Calculated properties

We ran r2SCAN+rVV10 on EtSH adsorbed on TiN(111), with a full layer of O in the places of the next N (coverage 1.08 per nm², intact) (remark: an idealized termination) and found that its shortest bond from adsorbate S to surface Ti is 2.69 Å.
When BuSH adsorbed on bare anatase TiO2(101) (coverage 0.86 per nm², intact) is calculated with r2SCAN+rVV10, the shortest bond from adsorbate S to surface Ti is 2.71 Å, the shortest hydrogen bond (S-H···O, from the adsorbate's H to the acceptor) is 2.24 Å and the largest change in S-C bond length on adsorption is 0.014 Å.